Calculated properties

Calculations on Ag2HgSiSe4 (I-42m) with rev-vdW-DF2 yield an energy of formation of -0.20 eV/atom.
Calculations on pyrite-type magnesium peroxide with DFT-LDA yield an energy of formation of -2.04 eV/atom. Measurements on it find a formation enthalpy of -148.9 kcal/mol (298 K).